Computed values

Task: estimate the transition-state theory on rev-vdW-DF2//r2SCAN+rVV10 result for the reaction Ru(tmm)(CO)3 → Ru(tmm)(CO)2* + CO* (Ru(tmm)(CO)3 = tricarbonyl(trimethylenemethane)ruthenium) at a full inhibitor layer of hexanethiol (bound by HexSH → C6H13S* + ½ H2; 5.7 per nm²) on bare Ru(0001) (1.57 nm² cell, gas at 10 Pa) (remark: not checked against measurements; a higher saddle may lie on the way; a spectator ligand has slipped on or left its metal; the inhibitors move aside, over an unknown barrier; the product can fall back, so it assumes a further step that takes 1 s; with estimated vibrations).
Answer: log10 of the net rate per site in s⁻¹, ignoring competing reactions (150 °C) -33.6, log10 of the net rate per site in s⁻¹, ignoring competing reactions (250 °C) -29.9 and log10 of the net rate per site in s⁻¹, ignoring competing reactions (350 °C) -27.4

Q: What does transition-state theory on optB88-vdW//r2SCAN+rVV10 give for the reaction O-H* + Ru(acac)2(CO)2 → O-Ru(acac)(CO)2* + Hacac (Ru(acac)2(CO)2 = bis(acetylacetonato)dicarbonylruthenium) on amorphous SiO2 surface with an OH density of 4.1 nm⁻² (1.45 nm² periodic slab, gas held at 10 Pa) (remark: r2SCAN+rVV10 missed its lab check on sticking probabilities; an approximate top, which may be no true saddle; crowded by its periodic images; one patch of a glass that a learned potential made; the product can fall back, so it assumes a further step that takes 1 s; the saddle may be that of another motion; the slab has a lower form)?
A: The log10 of the net rate per site in s⁻¹, ignoring competing reactions (150 °C) is -4.5, the log10 of the net rate per site in s⁻¹, ignoring competing reactions (250 °C) is -5.7, the log10 of the net rate per site in s⁻¹, ignoring competing reactions (350 °C) is -4.7 and the log10 of the net rate per site in s⁻¹, ignoring competing reactions (450 °C) is -3.9.

Q: What does transition-state theory on rev-vdW-DF2//r2SCAN+rVV10 give for the reaction MoF6 → MoF6* (between the inhibitors) at a full inhibitor layer of aniline (bound by aniline → C6H6N* + ½ H2; 4.5 per nm²), less one molecule per cell, on clean TiN(100) surface (1.78 nm² periodic slab, gas held at 10 Pa) (remark: not checked against measurements; from a constrained structure, not a true saddle; the adsorbed precursor is ionized, so this holds only at about one per cell; the top may be a constrained point on the way into the layer; with estimated vibrations)?
A: The log10 of the net rate per site in s⁻¹, ignoring competing reactions (250 °C) is 4.2, the log10 of the net rate per site in s⁻¹, ignoring competing reactions (400 °C) is 4.1 and the log10 of the net rate per site in s⁻¹, ignoring competing reactions (550 °C) is 4.1.

Q: What does transition-state theory on rev-vdW-DF2//r2SCAN+rVV10 give for the reaction Ru(tmm)(CO)3 → Ru(tmm)(CO)2* + CO (Ru(tmm)(CO)3 = tricarbonyl(trimethylenemethane)ruthenium) at a full inhibitor layer of butanethiol (bound by BuSH + OH* → C4H9S* + H2O; 3.3 per nm²) on amorphous HfO2 with 6.7 OH per nm² (1.19 nm² cell, gas at 10 Pa) (remark: not checked against measurements; a structure isn't fully relaxed; from a constrained structure, not a true saddle; one patch of a glass that a learned potential made; the final products' energy is unknown; with estimated vibrations)?
A: The log10 of the net rate per site in s⁻¹, ignoring competing reactions (150 °C) is -40.9, the log10 of the net rate per site in s⁻¹, ignoring competing reactions (250 °C) is -33.2 and the log10 of the net rate per site in s⁻¹, ignoring competing reactions (350 °C) is -27.9.

Q: What does transition-state theory on optB88-vdW//r2SCAN+rVV10 give for the reaction RuCpEt(CO)2 → Ru(C5H5)Et(CO)* + CO* (RuCpEt(CO)2 = dicarbonyl(cyclopentadienyl)(ethyl)ruthenium) on clean W(110) surface (1.13 nm² periodic slab, gas held at 10 Pa) (remark: r2SCAN+rVV10 missed its lab check on sticking probabilities; a higher saddle may lie on the way; an unconfirmed saddle; with estimated vibrations)?
A: The log10 of the net rate per site in s⁻¹, ignoring competing reactions (150 °C) is 4.2, the log10 of the net rate per site in s⁻¹, ignoring competing reactions (250 °C) is 4.1, the log10 of the net rate per site in s⁻¹, ignoring competing reactions (350 °C) is 4.0 and the log10 of the net rate per site in s⁻¹, ignoring competing reactions (450 °C) is 3.7.

Task: estimate the transition-state theory on optB88-vdW//r2SCAN+rVV10 result for the reaction Zr(NMe2)4 → ZrC8H24N4* (in which the surface's N-Si bond parts; Zr(NMe2)4 = tetrakis(dimethylamido)zirconium) on a-Si3N4 with an areal density of 4.3 per nm² for NH2 and 4.3 per nm² for NH (1.16 nm² periodic slab, gas held at 10 Pa) (remark: r2SCAN+rVV10 missed its lab check on sticking probabilities; its edge-sharing tetrahedra may be unusually reactive; one patch of a glass that a learned potential made; other bonds change too; the slab has a lower form; with estimated vibrations).
Answer: log10 of the net rate per site in s⁻¹, ignoring competing reactions (150 °C) -6.8, log10 of the net rate per site in s⁻¹, ignoring competing reactions (250 °C) -6.7, log10 of the net rate per site in s⁻¹, ignoring competing reactions (350 °C) -6.7 and log10 of the net rate per site in s⁻¹, ignoring competing reactions (450 °C) -6.6

Task: estimate the transition-state theory on rev-vdW-DF2//r2SCAN+rVV10 result for the reaction O-H* + MoO2Cl2 → O-MoO2Cl* + HCl at a full inhibitor layer of butylphosphonic acid (bound by BuPO3H2 + OH* → PC4H10O3* + H2O; 5.4 per nm²) on amorphous Al2O3 surface with an OH density of 7.2 nm⁻² (1.11 nm² periodic slab, gas held at 10 Pa) (remark: not checked against measurements; from a constrained structure, not a true saddle; one patch of a glass that a learned potential made; the final products' energy is unknown; the reference layer relaxed to a lower form; the slab has a lower form; with estimated vibrations).
Answer: log10 of the net rate per site in s⁻¹, ignoring competing reactions (250 °C) -54.3, log10 of the net rate per site in s⁻¹, ignoring competing reactions (400 °C) -42.3 and log10 of the net rate per site in s⁻¹, ignoring competing reactions (550 °C) -34.6

Q: What does transition-state theory on rev-vdW-DF2//r2SCAN+rVV10 give for the reaction [C4H9S]* + HfCp(NMe2)3 → NMe2* + [C4H9S]Hf(C5H5)(NMe2)2 (HfCp(NMe2)3 = (cyclopentadienyl)tris(dimethylamido)hafnium) at a full inhibitor layer of butanethiol (bound by BuSH → C4H9S* + ½ H2; 6.1 per nm²) on bare Cu(111) (1.48 nm² cell, gas at 10 Pa) (remark: not checked against measurements; a structure isn't fully relaxed; a surface atom is drawn up, over an unknown barrier; an inhibitor lifts off the surface, over an unknown barrier; from a constrained structure, not a true saddle; the final products' energy is unknown; with estimated vibrations)?
A: The log10 of the net rate per site in s⁻¹, ignoring competing reactions (150 °C) is -35.0, the log10 of the net rate per site in s⁻¹, ignoring competing reactions (250 °C) is -28.8 and the log10 of the net rate per site in s⁻¹, ignoring competing reactions (350 °C) is -24.6.